Compound	Case	Theory	Remark	Mean length of the stretching bonds [Å]
amorphous SiO$_2$ surface with 4.1 OH groups per nm²	band of the antisymmetric C-H stretch of CH3 bonded to N (the higher in wavenumber of 2 such; one mode per cell) at the reacting site after the step (O)2Hf(NEtMe)2* + H2O → (O)2Hf(NEtMe)(OH)* + HNEtMe (earlier: Hf(NEtMe)4 binds at O-H and loses NEtMe as HNEtMe, then the grafted group loses NEtMe as HNEtMe to another O-H), cell area 1.5 nm²	rev-vdW-DF2	one small patch, and a learned potential made the glass; the product may have lower forms	1.102